Simulation summary

Q: What does PBE give for sinoite (disilicon dinitride oxide) ((010) in-plane biaxial strain of +3%)?
A: The m_h* (harmonic average over directions) is 1.919 m0 and the average of the two in-plane principal stresses (tension taken as positive) is 10.13 GPa.

Task: estimate the PBE result for orthorhombic SnGe2SiO8 in Pmmm, #47.
Answer: calculated VBM–CBM gap 1.18 eV

Task: estimate the PET-MAD-S 1.6 (machine-learned potential) result for Au3Zn2 in R-3m.
Answer: mean atomic volume 16.5 A^3/atom

Q: What does GFN1-xTB (tight binding) give for orthorhombic W2SSe3 in Pmn2_1, #31 ((001) in-plane biaxial strain of -1.5%)?
A: The m_h* (harmonic average over directions) is 0.837 m0, the E(ε) − E(0) is 5.549 meV per atom and the average of the two in-plane principal stresses (tension taken as positive) is -3.331 GPa.

Task: estimate the PBEsol result for cubic CeLaCu4 in F-43m, #216.
Answer: formation energy from the elements -0.03 eV per atom

Q: What does PBE give for monoclinic ZrPtP2Cl2 in P2/m, #10?
A: The formation energy from the elements is -0.47 eV per atom.

Q: What does GFN1-xTB (tight binding) give for trigonal Ge7C in P3m1, #156 (remark: without LO-TO splitting)?
A: The maximum zone-center phonon frequency (no LO-TO splitting) is 525 cm-1.

Q: What does HSE06 give for tetragonal MgMnS2 in P-4m2, #115?
A: The largest local spin magnetic moment μ_spin is 4.242 μ_B.